Calculated properties

Compound & Symmetry & System & Method & Remark & Result \\
\hline
BaZnS2 & P4_2/m & - & MACE-MPA-0 (machine-learned potential) & - & formation enthalpy -1.3 eV per atom \\
Ca3CuIn3Si2 & P-62m & (10-10) surface, 6.2 Å film & r2SCAN+D3(BJ) & - & electronic DOS in a window of about ±0.2 eV centered on the Fermi energy 0.786 states/eV per atom \\
scheelite-type scandium orthovanadate & - & Cd_V defect, 1 in 4 & PBEsol & - & cell spin magnetic moment 1 Bohr magnetons; largest single-site spin moment (m_max) 0.602 Bohr magnetons \\
Sn3Ge8C3 & Cm & neutral V_Sn defect (site 2 of 3), 42-atom cell & r²SCAN & - & electronic DOS in a window of about ±0.4 eV centered on the Fermi energy 0.140 states/eV per atom \\
K2Ca2PAs & P4mm & - & DD-r2SCANH & - & calculated maximum gap around the Fermi energy 2.930 eV; calculated highest occupied to lowest unoccupied eigenvalue gap 2.930 eV \\
VNi2Ga & I4/mmm & (100) slab, 3.9 Å film & HSE06 & - & vacuum work function 4.8 eV \\
rock salt hafnium(IV) carbide & - & Li_Hf defect, 1 in 16 & LDA & - & electronic DOS in a window of about ±0.4 eV centered on the Fermi energy 0.257 states/eV per atom \\
Ti2Ga & I4/mmm & Al_Ga defect, 1 in 9 & r²SCAN & - & lattice parameter a 3.185 angstrom; c-axis lattice parameter 9.591 angstrom; average distance from the impurity site to the 8 nearest atoms 2.768 angstrom; relative change in volume per atom 0.275 % \\
SrRh6Sn3As & P-6m2 & neutral V_Sn defect, 33-atom cell, from the pure elements & PBEsol & - & defect formation enthalpy ΔH_f 3.7 eV \\
MgZn3Sn2SO7 & Cm & close pair & r²SCAN & doubtful: the reference from which the result counts may be unsound & defect pairing energy (negative when pairing is favourable) -0.117 eV \\
Ru2NiAgAl6 & Amm2 & neutral V_Ru defect (next to 1 Ag, 9 Al and 4 Ru), 30-atom cell, from the pure elements & WC & doubtful: it includes the strain energy of another functional's geometry & defect formation enthalpy ΔH_f 1.9 eV \\
FeCoAl & P3m1 & - & r²SCAN & - & electronic DOS in a window of about ±0.4 eV centered on the Fermi energy 0.675 states/eV per atom; spin polarisation near the Fermi level -41.40 %; largest single-site spin moment (m_max) 2.828 Bohr magnetons \\
Ti3Zn2O & - & film, in (001) orientation,, about 8 Å thick (on the ordered crystal's own axes), with Zr for the outermost Ti & HISS & doubtful: this k-mesh is coarse for a metal & vacuum work function 3.4 eV \\
LaAgF4 & P4/mmm & - & r²SCAN & - & formation enthalpy -3.3 eV per atom \\
Hf2N2Se & P6_3/mmc & Ge_N defect, 1 in 16 & PBE0-1/3 & - & cell spin magnetic moment 1 Bohr magnetons; largest single-site spin moment (m_max) 0.229 Bohr magnetons \\
Ge5Si & P-62m & - & PBEsol & - & mean atomic volume 22 Å^3/atom \\